[LDA] NbTiN2 (I4_1/amd, tetragonal), (001)-oriented surface, 8.7 Å film (remark: doubtful: it includes the strain energy of another functional's geometry): surface energy σ = 1.92 J/m^2
[SevenNet-l3i5 (machine-learned potential)] Ge2SiC (R3m, rhombohedral), (11-20)-oriented surface, 8.8 Å film: surface energy σ = 0.76 J/m^2
[PBEsol] TiNbSi4 (Amm2), (010) surface, 5.3 Å film: surface energy σ = 2.18 J/m^2
[PBEsol] CdMgSSe (P3m1, trigonal), (11-20)-oriented surface, 6.2 Å film: surface energy σ = 0.45 J/m^2
[PBE] Sn2HfCdAu2 (R3m, rhombohedral), (11-20)-oriented surface, 6.9 Å film: surface energy σ = 0.92 J/m^2
[PBE] stishovite (SiO2) (P42/mnm), (110) surface, 8.9 Å film (remark: doubtful: it includes the strain energy of another functional's geometry): surface energy σ = 1.18 J/m^2 [measured: SiO2 (amorphous): mean surface energy 0.26 J/m² (296 K, total surface energy (enthalpy), heat of solution)]
[MACE-MPA-0 (machine-learned potential)] AuRbI3 (C2/m, monoclinic), (010)-oriented surface, 11.8 Å film: surface energy σ = 0.07 J/m^2
[LDA] NiCoSi2 (P2_1, monoclinic), (100)-oriented surface, 13.2 Å film (remark: doubtful: it includes the strain energy of another functional's geometry): surface energy σ = 2.28 J/m^2
[optB88-vdW] GeSc2Se2Te2 (Imm2, orthorhombic), (100)-oriented surface, 8.4 Å film: surface energy σ = 0.41 J/m^2
[PBEsol] MnNbC2 (P63/mmc), (10-10) surface, 7.3 Å film (remark: doubtful): surface energy σ = 2.28 J/m^2
[LDA] PtNa2C2 (P-3m1, trigonal), (11-20)-oriented surface, 9.1 Å film (remark: doubtful: it includes the strain energy of another functional's geometry): surface energy σ = 0.50 J/m^2
[PBE] NiPdGe (P3m1, trigonal), (11-20)-oriented surface, 4.1 Å film: surface energy σ = 1.18 J/m^2
[PET-OMat-S (machine-learned potential)] SnNiSb2 (R3m, rhombohedral), (11-20)-oriented surface, 6.3 Å film: surface energy σ = 0.23 J/m^2
[EAM (force field)] PtNi4 (C2/m), (100) surface, 10.8 Å film: surface energy σ = 2.28 J/m^2
[ADP (force field)] fcc nickel, (001)-oriented surface, 5.3 Å film: surface energy σ = 2.14 J/m^2 [measured: Ni (Fm-3m): mean surface energy 2.28 J/m²]
[PET-OMat-S (machine-learned potential)] ScNbCo2Sb2 (R3m), (11-20) surface, 8.3 Å film: surface energy σ = 1.56 J/m^2